Simulation summary

With PBE0-D3(BJ)//ωB97X-D3(BJ), we obtain for gas-phase dissociative attachment (e + B(NCO)3 → NCO + B(NCO)2⁻) (remark: not checked against measurements) a 0 K thermochemical limit for the reaction of 4.50 eV.
Calculations on the gas-phase dissociative electron attachment e⁻ + Al(vinyl)Cl → AlCl + C2H3⁻ with PBE0-D3(BJ)//ωB97X-D3(BJ) (remark: not checked against measurements) yield a 0 K thermochemical limit for the reaction of 1.36 eV.
Calculations on the gas-phase DI channel e⁻ + AsHF2 → 2e⁻ + AsF2⁺ + H with CCSD(T)//ωB97X-D3(BJ) (remark: not checked against measurements) yield a 0 K thermochemical limit for the reaction of 11.90 eV.
With r2SCAN-D4//ωB97X-D3(BJ), we obtain for the gas-phase dissociative electron attachment e⁻ + SeH(NEtMe) → SeH⁻ + NEtMe (remark: not checked against measurements) a 0 K thermochemical limit for the reaction of -0.32 eV.
Calculations on the gas-phase dissociative ionization e⁻ + AlMe3(C2H4) → AlMe2(C2H4)⁺ + CH3 + 2 e⁻ with r2SCAN-D4//ωB97X-D3(BJ) (remark: not checked against measurements) yield a 0 K thermochemical limit for the reaction of 8.76 eV.
Calculations on the BBr3⁺ + CO + 2e⁻ channel in electron ionization of gas-phase BBr3(CO) with r2SCAN-D4//ωB97X-D3(BJ) (remark: not checked against measurements) yield a 0 K thermochemical limit for the reaction of 10.40 eV.
Calculations on the gas-phase DI channel e⁻ + MnBr(CO)2 → 2e⁻ + Mn(CO)2⁺ + Br with ωB97M-V//ωB97X-D3(BJ) (remark: not checked against measurements) yield a 0 K thermochemical limit for the reaction of 10.03 eV.
With PBE0-D3(BJ)//ωB97X-D3(BJ), we obtain for the H⁻ + HNO⁺ ion-pair channel of gas-phase H2NO under electron impact (remark: not checked against measurements) a 0 K thermochemical limit for the reaction of 12.37 eV.
Calculations on the gas-phase dissociative electron attachment e⁻ + Sn(O)Me2 → SnMe2 + O⁻ with B2GP-PLYP-D3(BJ)//ωB97X-D3(BJ) (remark: not checked against measurements) yield a 0 K thermochemical limit for the reaction of 2.29 eV.
With PBE0-D3(BJ)//ωB97X-D3(BJ), we obtain for the gas-phase dissociative electron attachment e⁻ + Ta(CH2Ph)Cl4 → Ta(CH2Ph)Cl3⁻ + Cl (remark: not checked against measurements) a 0 K thermochemical limit for the reaction of 1.88 eV.
With ωB97M-V//ωB97X-D3(BJ), we obtain for the gas-phase dissociative electron attachment e⁻ + NiF(OH) → NiF + OH⁻ (remark: not checked against measurements) a 0 K thermochemical limit for the reaction of 2.34 eV.
With ωB97M-V//ωB97X-D3(BJ), we obtain for the gas-phase dissociative ionization e⁻ + NMe2Pr → (CH3)2NCHCH2CH3 + H⁺ + 2 e⁻ (parent molecule: N,N-dimethylpropylamine) a 0 K thermochemical limit for the reaction of 17.32 eV.
Calculations on the electron-attachment-induced cleavage of vapor-phase BClI into neutral BCl and the atomic iodine anion with ωB97M-V//ωB97X-D3(BJ) (remark: not checked against measurements) yield a 0 K thermochemical limit for the reaction of -1.24 eV.
Calculations on the gas-phase dissociative ionization e⁻ + MoCl2(OMe) → MoCl2 + OCH3⁺ (rearranged) + 2 e⁻ with B2GP-PLYP-D3(BJ)//ωB97X-D3(BJ) (remark: not checked against measurements) yield a 0 K thermochemical limit for the reaction of 11.14 eV.
Calculations on the gas-phase dissociative electron attachment e⁻ + SiF(OMe)3 → SiF(OMe)2 + OCH3⁻ with r2SCAN-D4//ωB97X-D3(BJ) (remark: not checked against measurements) yield a 0 K thermochemical limit for the reaction of 3.59 eV.
With r2SCAN-D4//ωB97X-D3(BJ), we obtain for the gas-phase electron-impact dissociative ionization CoO(OH)2 + e⁻ → O⁺ + Co(OH)2 + 2e⁻ (remark: not checked against measurements) a 0 K thermochemical limit for the reaction of 17.16 eV.
Calculations on the gas-phase ion-pair formation e⁻ + AsHPh → AsPh⁺ + H⁻ + e⁻ with ωB97M-V//ωB97X-D3(BJ) (remark: not checked against measurements) yield a 0 K thermochemical limit for the reaction of 9.83 eV.
With PBE0-D3(BJ)//ωB97X-D3(BJ), we obtain for the gas-phase dissociative ionization e⁻ + Si(NMe2)3(OH) → Si(NMe2)2(OH)⁺ + NMe2 + 2 e⁻ (remark: not checked against measurements) a 0 K thermochemical limit for the reaction of 9.53 eV.
With PBE0-D3(BJ)//ωB97X-D3(BJ), we obtain for the gas-phase dissociative electron attachment e⁻ + pyrazine → C4H3N2⁻ (SMILES [c]1cnccn1) + H (remark: not checked against measurements) a 0 K thermochemical limit for the reaction of 3.41 eV.
With B2GP-PLYP-D3(BJ)//ωB97X-D3(BJ), we obtain for the gas-phase dissociative electron attachment e⁻ + GeOF → GeO + F⁻ (remark: not checked against measurements) a 0 K thermochemical limit for the reaction of -1.06 eV.
Calculations on the gas-phase electron-impact dissociative ionization Si2H6 + e⁻ → H⁺ + Si2H5 + 2e⁻ with PBE0-D3(BJ)//ωB97X-D3(BJ) (remark: not checked against measurements) yield a 0 K thermochemical limit for the reaction of 17.22 eV.
Calculations on the W(C6H6)(CO)⁺ + CO + 2e⁻ channel in electron ionization of gas-phase W(C6H6)(CO)2 with B2GP-PLYP-D3(BJ)//ωB97X-D3(BJ) (remark: not checked against measurements) yield a 0 K thermochemical limit for the reaction of 9.17 eV.
With ωB97M-V//ωB97X-D3(BJ), we obtain for the gas-phase DI channel e⁻ + TiCl2Br2 → 2e⁻ + TiClBr2⁺ + Cl (remark: not checked against measurements) a 0 K thermochemical limit for the reaction of 12.62 eV.
With CCSD(T)//ωB97X-D3(BJ), we obtain for the gas-phase dissociative ionization e⁻ + CF3OCHF2 → CF3OCHF + F⁺ + 2 e⁻ (parent molecule: difluoromethyl trifluoromethyl ether) a 0 K thermochemical limit for the reaction of 22.60 eV.
With CCSD(T)//ωB97X-D3(BJ), we obtain for the gas-phase ion-pair formation e⁻ + MoCl2(OMe) → MoCl(OMe)⁺ + Cl⁻ + e⁻ (remark: not checked against measurements) a 0 K thermochemical limit for the reaction of 8.03 eV.
With PBE0-D3(BJ)//ωB97X-D3(BJ), we obtain for the gas-phase dissociative ionization e⁻ + IrMe2 → IrMe⁺ + CH3 + 2 e⁻ (remark: not checked against measurements) a 0 K thermochemical limit for the reaction of 10.90 eV.
With PBE0-D3(BJ)//ωB97X-D3(BJ), we obtain for the electron-attachment-induced cleavage of vapor-phase RuF2Cl2 into neutral RuFCl2 and the atomic fluorine anion (remark: not checked against measurements; a ground state's spin is unsure) a 0 K thermochemical limit for the reaction of -0.13 eV.
Calculations on the gas-phase ion-pair formation e⁻ + HfCl3(OEt) → HfCl2(OEt)⁺ + Cl⁻ + e⁻ with ωB97M-V//ωB97X-D3(BJ) (remark: not checked against measurements) yield a 0 K thermochemical limit for the reaction of 8.76 eV.
Calculations on the dissociative (e,2e) reaction of gas-phase IrI yielding Ir⁺ and atomic I with PBE0-D3(BJ)//ωB97X-D3(BJ) (remark: not checked against measurements; includes a large, rough spin-orbit shift; a ground state's spin is unsure) yield a 0 K thermochemical limit for the reaction of 11.46 eV.
With B2GP-PLYP-D3(BJ)//ωB97X-D3(BJ), we obtain for the gas-phase DI channel e⁻ + IrOBr3 → 2e⁻ + IrBr3⁺ + O (remark: not checked against measurements; a ground state's spin is unsure) a 0 K thermochemical limit for the reaction of 13.34 eV.
Calculations on the gas-phase dissociative electron attachment e⁻ + NEt2 → CH3CH2NCH2 + CH3⁻ (parent molecule: diethylaminyl radical) with B2GP-PLYP-D3(BJ)//ωB97X-D3(BJ) (remark: not checked against measurements) yield a 0 K thermochemical limit for the reaction of 0.98 eV.
With CCSD(T)//ωB97X-D3(BJ), we obtain for the SiH2⁺ + PH3 + 2e⁻ channel in electron ionization of gas-phase SiH2(PH3) (remark: not checked against measurements) a 0 K thermochemical limit for the reaction of 10.04 eV.